{"formula": "gas-phase reaction Si(iBu)(NMe2)3 → SiH(NMe2)3 + Me2C=CH2", "xc": "transition-state theory on CCSD(T)//PBE0-D3(BJ)", "remark": "not checked against measurements", "log10 of the high-pressure rate constant in s⁻¹ (200 °C)": -22.5, "log10 of the high-pressure rate constant in s⁻¹ (300 °C)": -16.3, "log10 of the high-pressure rate constant in s⁻¹ (400 °C)": -11.9}
{"formula": "gas-phase reaction Hf(nPr)Cl3 → HfHCl3 + propene", "xc": "transition-state theory on PBE0-D3(BJ)", "remark": "not checked against measurements; the saddle lies below the separated products", "log10 of the high-pressure rate constant in s⁻¹ (200 °C)": -0.3, "log10 of the high-pressure rate constant in s⁻¹ (300 °C)": 2.1, "log10 of the high-pressure rate constant in s⁻¹ (400 °C)": 3.7}
{"formula": "gas-phase reaction V(OiPr)4 → VH(OiPr)3 + Me2CO", "xc": "transition-state theory on ωB97M-V//PBE0-D3(BJ)", "remark": "not checked against measurements; the saddle lies below the separated products", "log10 of the high-pressure rate constant in s⁻¹ (200 °C)": -5.9, "log10 of the high-pressure rate constant in s⁻¹ (300 °C)": -2.5, "log10 of the high-pressure rate constant in s⁻¹ (400 °C)": 0.0}
{"formula": "gas-phase reaction V(NEt2)4 → V(NHEt)(NEt2)3 + C2H4", "xc": "transition-state theory on r2SCAN-D4//PBE0-D3(BJ)", "remark": "not checked against measurements", "log10 of the high-pressure rate constant in s⁻¹ (200 °C)": -14.7, "log10 of the high-pressure rate constant in s⁻¹ (300 °C)": -9.8, "log10 of the high-pressure rate constant in s⁻¹ (400 °C)": -6.4}
{"formula": "the gas-phase reaction Si(tBu)4 → SiH(tBu)3 + Me2C=CH2", "xc": "transition-state theory on r2SCAN-D4//PBE0-D3(BJ)", "remark": "not checked against measurements", "log10 of the high-pressure rate constant in s⁻¹ (200 °C)": -24.8, "log10 of the high-pressure rate constant in s⁻¹ (300 °C)": -17.9, "log10 of the high-pressure rate constant in s⁻¹ (400 °C)": -13.0}
{"formula": "gas-phase reaction TeH(OtBu) → Te + tBuOH", "xc": "transition-state theory on CCSD(T)//PBE0-D3(BJ)", "remark": "not checked against measurements; the products need a change of spin", "log10 of the high-pressure rate constant in s⁻¹ (200 °C)": -4.2, "log10 of the high-pressure rate constant in s⁻¹ (300 °C)": -1.2, "log10 of the high-pressure rate constant in s⁻¹ (400 °C)": 1.0}
{"formula": "gas-phase reaction La(OiPr)3 → La(OH)(OiPr)2 + propene", "xc": "transition-state theory on ωB97M(2)//PBE0-D3(BJ)", "remark": "not checked against measurements", "log10 of the high-pressure rate constant in s⁻¹ (200 °C)": -17.4, "log10 of the high-pressure rate constant in s⁻¹ (300 °C)": -12.0, "log10 of the high-pressure rate constant in s⁻¹ (400 °C)": -8.2}
{"formula": "gas-phase reaction Cu(NMe2) → CuH + MeN=CH2", "xc": "transition-state theory on r2SCAN-D4//PBE0-D3(BJ)", "remark": "not checked against measurements", "log10 of the high-pressure rate constant in s⁻¹ (200 °C)": -2.2, "log10 of the high-pressure rate constant in s⁻¹ (300 °C)": 0.5, "log10 of the high-pressure rate constant in s⁻¹ (400 °C)": 2.5}